[DFT (r2SCAN)] monoclinic Na2CaHfS4 (sodium calcium hafnium sulfide) (P2/m): mean Bader charge (Na) = 0.87 e, mean Bader charge (Ca) = 1.49 e, mean Bader charge (Hf) = 2.29 e, mean Bader charge (S) = -1.38 e
[DFT (r2SCAN)] CaSn(PO4)2 (C2/m): elastic constant (C46) = -11.9 GPa
[DFT (r2SCAN)] PrAuSn (P63mc): states at the Fermi level per eV per atom of its element (Pr 5d) = 0.30, states at the Fermi level per eV per atom of its element (Au 5d) = 0.031, states at the Fermi level per eV per atom of its element (Sn 5s) = 0.004, states at the Fermi level per eV per atom of its element (Sn 5p) = 0.079
[DFT (r2SCAN)] tetragonal KIr2F11 (potassium iridium fluoride) (I4/mcm): field gradient Vzz (K) = 0.74 ×10²¹ V/m², field gradient's asymmetry (K) = 0.01, quadrupole coupling size (K) = 1.07 MHz, highest NQR line (K) = 0.536 MHz
[DFT (r2SCAN)] monoclinic YAg2F6 (yttrium silver fluoride) (C2/m): mean Bader basin volume (Ag) = 19.6 Å³, mean Bader basin volume (Y) = 12.2 Å³, mean Bader basin volume (F) = 14.6 Å³
[r²SCAN+rVV10] monoclinic Pt2IrO6 (platinum iridium oxide) (C2/m): net moment = 0.00 μB/atom
[DFT (r2SCAN)] tetragonal K4TlF5 (potassium thallium fluoride) (I4/m): energy above hull = 11 meV/atom, cohesive energy = 3.70 eV/atom, density = 3.91 g/cm³, formation energy with spin-orbit coupling = -2.690 eV/atom
[DFT (r2SCAN)] tetragonal Mg-Ti-Co compound MgTi2Co3 (P4/mmm): volume = 13.5 Å³/atom